- Co4HfAs2 (100) surface (No. 136), film thickness 7.0 Å: r²SCAN total magnetic moment per atom 1.01 Bohr magnetons per atom
- Fe4Mo (001) surface (No. 139), film thickness 14.5 Å: PBEsol+SOC total magnetic moment per atom 1.88 Bohr magnetons per atom
- Fe6AlGaB (P-6): GGA-PBEsol total magnetic moment per atom 1.35 Bohr magnetons per atom
- AlPtFeHf (110) surface (No. 216), film thickness 6.6 Å: GGA-PBEsol (remark: doubtful) total magnetic moment per atom 0.17 Bohr magnetons per atom
- Al5Co (10-10) surface (No. 164), film thickness 7.3 Å: GGA-PBEsol total magnetic moment per atom 0.05 Bohr magnetons per atom
- CoPdNi2 (R3m): HSE total magnetic moment per atom 0.95 Bohr magnetons per atom
- TiScBa2O6 (No. 225): DFT-LDA total magnetic moment per atom 0.00 Bohr magnetons per atom
- Mo2VTaS6Se2 (No. 6): rev-vdW-DF2 total magnetic moment per atom 0.07 Bohr magnetons per atom
- Fe4Co3 (R-3m): BEEF-vdW total magnetic moment per atom 2.27 Bohr magnetons per atom
- PtCo2 (110) surface (No. 139), film thickness 9.3 Å: GGA-PBEsol total magnetic moment per atom 1.31 Bohr magnetons per atom
- ZnNi2Mo, (110) thin film, ~7 Å thick, outermost Mo replaced by Cr: r²SCAN total magnetic moment per atom 0.35 Bohr magnetons per atom
- Bi2FeF8 (110) surface (No. 12), film thickness 11.5 Å: GGA-PBEsol total magnetic moment per atom 0.36 Bohr magnetons per atom
- Nd2CN2O2 (No. 164): TASK total magnetic moment per atom 0.86 Bohr magnetons per atom
- Ni4Pt5, (001) thin film, thickness ≈ 8 Å, indexed as {210} in the underlying cubic cell, Cu substituted for the outermost Ni: r²SCAN total magnetic moment per atom 0.35 Bohr magnetons per atom
- ZnIrCrTi (110) surface (No. 216), film thickness 10.7 Å: GGA-PBEsol total magnetic moment per atom 0.67 Bohr magnetons per atom
- MnNi3Ga2 (P-3m1), (11-20) surface, 8.1 Å film: DFT-LDA total magnetic moment per atom 0.71 Bohr magnetons per atom
- Pt7Rh3, (100) thin film, thickness ≈ 14 Å, indexed as {110} in the underlying cubic cell, Ru substituted for the outermost Pt: r²SCAN total magnetic moment per atom 0.55 Bohr magnetons per atom
- Au3Y2La3, (001) thin film, ~11 Å thick, indexed on the ordered crystal's axes, outermost Y replaced by Gd: GGA-PBEsol total magnetic moment per atom 1.93 Bohr magnetons per atom
- CuCoSr2P2 (11-20) surface (No. 187), film thickness 5.9 Å: HSE total magnetic moment per atom 0.33 Bohr magnetons per atom
- Pd3Pt2Fe4 (No. 12): PBEsol+SOC total magnetic moment per atom 1.51 Bohr magnetons per atom
- MnAg4Au4Cu2 (Cm): HSE total magnetic moment per atom 0.41 Bohr magnetons per atom
- Mn3Si (No. 59): r²SCAN total magnetic moment per atom 1.33 Bohr magnetons per atom
- CoPtGe (No. 156): HSE total magnetic moment per atom 0.50 Bohr magnetons per atom
- Co5Si (110) surface (No. 123), film thickness 5.4 Å: HSE (remark: doubtful: the cells may be in different spin or electronic states, so their differences needn't come from the stated change) total magnetic moment per atom 1.48 Bohr magnetons per atom
- Fe8N (101) surface (No. 139), film thickness 16.5 Å: GGA-PBEsol total magnetic moment per atom 2.05 Bohr magnetons per atom
- CoFe4Mn (11-20) surface (No. 156), film thickness 6.1 Å: GGA-PBEsol (remark: doubtful) total magnetic moment per atom 1.18 Bohr magnetons per atom
- VMgO3 (No. 63): r2SCAN+rVV10 total magnetic moment per atom 0.20 Bohr magnetons per atom
- CoW (No. 166): MS0 total magnetic moment per atom 0.80 Bohr magnetons per atom
- ThCrS3 (Pnma), (001) surface, 8.8 Å film: HSE (remark: not the ground state) total magnetic moment per atom 0.80 Bohr magnetons per atom
- MnLiNaI3Br (No. 1): vdW-DF-C09 total magnetic moment per atom 0.71 Bohr magnetons per atom
- Ta2MnS6 (No. 12): rVV10 total magnetic moment per atom 0.12 Bohr magnetons per atom
- ZnNi4O5 (001) surface (No. 71), film thickness 14.6 Å: HSE (remark: not the ground state) total magnetic moment per atom 0.80 Bohr magnetons per atom